At the PET-OMAD-S (machine-learned potential) level, cubic cesium hafnium bromide shows a formation energy of -1.82 eV per atom. Measurements on it find a formation enthalpy of -1793 kJ/mol, or -2.065 eV/atom (298 K). According to HSE06, a neutral Ta vacancy (site 1 of 3) in TiTa3Mo4 (P4/mmm) (32-atom cell, from the pure elements) (remark: doubtful: it includes the strain energy of another functional's geometry) has a formation energy of 4.36 eV.